Calculated properties

gaseous Nb(NEt2)3, name: tris(diethylamido)niobium
functional: binary-encounter-Bethe (BEB) theory on G0W0 levels//ωB97X-D3(BJ)
remark: not checked against measurements
σ_ion (total, electron impact, 8 eV): 1.03 Å²
σ_ion (total, electron impact, 10 eV): 2.82 Å²
σ_ion (total, electron impact, 12 eV): 4.91 Å²
σ_ion (total, electron impact, 15 eV): 10.5 Å²
σ_ion (total, electron impact, 20 eV): 21.8 Å²
σ_ion (total, electron impact, 30 eV): 37.6 Å²

gaseous MnI, name: manganese monoiodide
functional: binary-encounter-Bethe (BEB) theory on G0W0 levels//ωB97X-D3(BJ)
remark: not checked against measurements
σ_ion (total, electron impact, 8 eV): 0.0389 Å²
σ_ion (total, electron impact, 10 eV): 0.643 Å²
σ_ion (total, electron impact, 12 eV): 2.02 Å²
σ_ion (total, electron impact, 15 eV): 3.93 Å²
σ_ion (total, electron impact, 20 eV): 6.27 Å²
σ_ion (total, electron impact, 30 eV): 8.80 Å²

gaseous TiS, name: titanium monosulfide
functional: binary-encounter-Bethe (BEB) theory on G0W0 levels//ωB97X-D3(BJ)
remark: not checked against measurements
σ_ion (total, electron impact, 8 eV): 0.108 Å²
σ_ion (total, electron impact, 10 eV): 1.07 Å²
σ_ion (total, electron impact, 12 eV): 2.53 Å²
σ_ion (total, electron impact, 15 eV): 4.34 Å²
σ_ion (total, electron impact, 20 eV): 6.44 Å²
σ_ion (total, electron impact, 30 eV): 8.73 Å²

gaseous Zn(SiH3), name: (silyl)zinc
functional: binary-encounter-Bethe (BEB) theory on G0W0 levels//ωB97X-D3(BJ)
remark: not checked against measurements
σ_ion (total, electron impact, 8 eV): 0.196 Å²
σ_ion (total, electron impact, 10 eV): 0.629 Å²
σ_ion (total, electron impact, 12 eV): 1.24 Å²
σ_ion (total, electron impact, 15 eV): 2.67 Å²
σ_ion (total, electron impact, 20 eV): 4.73 Å²
σ_ion (total, electron impact, 30 eV): 7.19 Å²

gaseous Sn(iPr)(NMe2), name: (dimethylamido)(isopropyl)tin
functional: binary-encounter-Bethe (BEB) theory on G0W0 levels//ωB97X-D3(BJ)
remark: not checked against measurements
σ_ion (total, electron impact, 8 eV): 0.0461 Å²
σ_ion (total, electron impact, 10 eV): 0.971 Å²
σ_ion (total, electron impact, 12 eV): 2.13 Å²
σ_ion (total, electron impact, 15 eV): 4.65 Å²
σ_ion (total, electron impact, 20 eV): 9.85 Å²
σ_ion (total, electron impact, 30 eV): 16.9 Å²

gaseous La(SH), name: (sulfanyl)lanthanum
functional: binary-encounter-Bethe (BEB) theory on G0W0 levels//ωB97X-D3(BJ)
remark: not checked against measurements; spin-contaminated
σ_ion (total, electron impact, 8 eV): 2.25 Å²
σ_ion (total, electron impact, 10 eV): 3.92 Å²
σ_ion (total, electron impact, 12 eV): 5.77 Å²
σ_ion (total, electron impact, 15 eV): 7.97 Å²
σ_ion (total, electron impact, 20 eV): 10.3 Å²
σ_ion (total, electron impact, 30 eV): 12.5 Å²

gaseous Rh(EtCp)(C2H4)2, name: (ethylcyclopentadienyl)bis(ethylene)rhodium
functional: binary-encounter-Bethe (BEB) theory on G0W0 levels//ωB97X-D3(BJ)
remark: not checked against measurements
σ_ion (total, electron impact, 8 eV): 0.208 Å²
σ_ion (total, electron impact, 10 eV): 1.54 Å²
σ_ion (total, electron impact, 12 eV): 3.59 Å²
σ_ion (total, electron impact, 15 eV): 7.90 Å²
σ_ion (total, electron impact, 20 eV): 16.0 Å²
σ_ion (total, electron impact, 30 eV): 27.4 Å²

gaseous Ru(acac)3, name: tris(acetylacetonato)ruthenium
functional: binary-encounter-Bethe (BEB) theory on G0W0 levels//ωB97X-D3(BJ)
remark: not checked against measurements
σ_ion (total, electron impact, 8 eV): 0.204 Å²
σ_ion (total, electron impact, 10 eV): 1.68 Å²
σ_ion (total, electron impact, 12 eV): 4.04 Å²
σ_ion (total, electron impact, 15 eV): 9.23 Å²
σ_ion (total, electron impact, 20 eV): 21.0 Å²
σ_ion (total, electron impact, 30 eV): 38.2 Å²

gaseous MoO, name: molybdenum monoxide
functional: binary-encounter-Bethe (BEB) theory on G0W0 levels//ωB97X-D3(BJ)
remark: not checked against measurements
σ_ion (total, electron impact, 8 eV): 0.0570 Å²
σ_ion (total, electron impact, 10 eV): 0.605 Å²
σ_ion (total, electron impact, 12 eV): 1.29 Å²
σ_ion (total, electron impact, 15 eV): 2.54 Å²
σ_ion (total, electron impact, 20 eV): 4.24 Å²
σ_ion (total, electron impact, 30 eV): 6.15 Å²

gaseous Si(SiH3), name: (silyl)silicon
functional: binary-encounter-Bethe (BEB) theory on G0W0 levels//ωB97X-D3(BJ)
remark: not checked against measurements
σ_ion (total, electron impact, 8 eV): 0.00882 Å²
σ_ion (total, electron impact, 10 eV): 0.614 Å²
σ_ion (total, electron impact, 12 eV): 1.48 Å²
σ_ion (total, electron impact, 15 eV): 3.07 Å²
σ_ion (total, electron impact, 20 eV): 5.54 Å²
σ_ion (total, electron impact, 30 eV): 8.26 Å²